DFT results

compound & symmetry & case & theory & d$_{NN}$(Er–Si) at q = +2 [angstrom] & off-center displacement of Er (charge state +2) [angstrom] & d$_{NN}$(Er–Si) at q = +1 [angstrom] & off-center displacement of Er (charge state +1) [angstrom] & d$_{NN}$(Er–C) at q = -1 [angstrom] & off-center displacement of Er (charge state -1) [angstrom] \\
\hline
4H-SiC & P63mc & Er on C's site, on the 2a site with 4 Si neighbours at a mean 1.89 Å & HSE06 & 2.36 & 0.98 & 2.34 & 0.96 & 2.41 & 0.94 \\